Computed values

Cd2GeSe4 (I-42m) (+2.4% biaxial (001) strain at constant perpendicular cell length) was studied in DFT-LDA, where its energy relative to the unstrained structure equals 5.557 meV per atom and its half-trace of the in-plane stress tensor (compression negative) equals 1.460 GPa.
Within DFT-LDA, indium gallium sulfide (InGaS2) (Pmn2_1) is found to have a longitudinal sound speed in the polycrystalline material of 4.002 km s⁻¹, a shear sound speed (polycrystalline) of 2.360 km s⁻¹ and a Debye temperature from elastic constants of 284.7 K.
In6SbPTe4 (C2/m) was studied in SevenNet-l3i5 (machine-learned potential), where its lowest zone-center optical phonon frequency (negative if imaginary) equals 29.77 cm-1.
Within HSE06 hybrid DFT, Ti3GaC (Cmcm) (-2.4% uniaxial strain along [001]) is found to have a V/N of 13.7 Å³/atom.